MnSn₂Te₄ (space group #166) was studied in vdW-DF-cx, where its total magnetic moment per atom equals 0.53 μB/atom.